Simulation summary

Task: estimate the DFT-r2SCAN result for Ag2ZnZrSe4 (Fmm2).
Answer: strong optical absorption onset E_onset at 10 μm⁻¹ 2.365 eV, reflectance R at λ = 589 nm 30.43 %, real part of the complex refractive index at 589 nm 3.453, 589 nm extinction coefficient 0.156, real part of the complex refractive index at 193 nm 1.907 and 193 nm extinction coefficient 1.329

Task: estimate the DFT (LDA) result for Au_Rh in C15 LaRh2 (Fd-3m, cubic) (1/16 substitution) (remark: doubtful: the average over energy may be far from the value at the Fermi level itself, and can even change the other way).
Answer: density of electronic states g(E) within roughly 0.4 eV on either side of the Fermi level 0.635 states/eV per atom

Task: estimate the HISS result for the (1 0 0) SrLa7 surface (Immm, orthorhombic) (slab thickness = 9.2 Å).
Answer: density of electronic states g(E) within roughly 0.2 eV on either side of the Fermi level 1.216 states/eV per atom

Task: estimate the DFT-HSE06 result for the (0 1 0) Sr2SbSnP surface (P21/m, monoclinic) (slab thickness = 13.2 Å).
Answer: calculated smallest direct gap 0.864 eV